First-principles data

Si (elemental silicon), tantalum on a lattice site (Ta_Si), charge 0, spin 1/2, about D2d symmetry, nucleus: Si with 4 Si at 2.36 Å, 6.66 Å from the atom with the most spin, mean of 8 alike
functional: r2SCAN on HSE06 geometries
net spin on the atom (in its Voronoi cell): 0.000 electrons